| crystal | symmetry | system | functional | remark | result |
|---|---|---|---|---|---|
| Cs₂LiCdF₆ | I4/mmm | - | GGA-PBEsol | - | calculated band gap Eg 0.00 eV |
| SeO₂ | P4₂/mbc | (001) biaxial strain, ε = -3% | HISS | - | calculated band gap Eg 5.75 eV |
| SnInPSe | P3m1 | cell parameters taken from SnInAsSe | r2SCAN+D3(BJ) | - | calculated band gap Eg 0.19 eV |
| Mn₄Ni₄BiSb₃ | P4̄3m | - | TM | doubtful | spin polarization P close to the Fermi level 65.97 % |
| RbPBr6 | C2/m | - | HSE | - | lowest q = 0 optical phonon frequency ν_opt (minus sign if imaginary) 24.23 cm^-1 |
| B2 MnZn | Pm3̄m | cell parameters taken from MnAl | r²SCAN | - | total magnetic moment per atom 1.86 μB per atom |
| La2OCl | R-3m | - | GGA-PBEsol | - | cell volume per atom 20.0 Å^3/atom |
| NiCo₃Si₄ | R3 | - | r²SCAN | - | ρ 6.787 g/cm^3; average nearest-neighbor distance 2.303 angstrom; lattice parameter a 6.211 angstrom; c-axis length 7.642 angstrom; ⟨d⟩ from the Ni site to its 13 NNs 2.518 angstrom |
| LiBr₂ | P1̄ | - | GGA-PBEsol | - | calculated smallest valence-to-conduction band gap at the same k-point 1.863 eV |
| NbCuNi₆ | Cmmm | under an applied pressure of 8 GPa | r²SCAN | - | maximum first-shell Cu–neighbour separation r_max 2.522 angstrom; relative change in volume ΔV/V0 -3.364 % |
| Zr₃Ru₃Ir₃AlIn₂ | Imm2 | - | optB86b-vdW | doubtful: it includes the strain energy of another functional's geometry | ΔEf -0.67 eV per atom |
| Ca3Au2 | P-3m1 | - | GGA-PBEsol | without LO-TO splitting | maximum zone-center phonon frequency (no LO-TO splitting) 188 cm^-1 |
| α-Pt₂Si | - | -1% [001] uniaxial strain | AM05 | - | DOS near EF (about ±0.2 eV) 0.263 states/eV per atom; mean Fermi speed 9.902 10⁵ m/s; energy relative to the unstrained structure 0.896 meV/atom; uniaxial stress (+ tensile, − compressive) -1.824 GPa |
| CoAuAgIn2 | P3m1 | - | PBEsol+DMFT | - | calculated band gap Eg 0.00 eV |
| Cs₂Ga₂BiAsO | Cm | - | GGA-PBEsol | - | transverse sound velocity vt of the polycrystalline aggregate 1.622 km/s; Debye temperature from elastic constants 175.0 K |
| InGaAl₂P₄ | Cm | - | HSE | - | calculated band gap Eg 2.24 eV |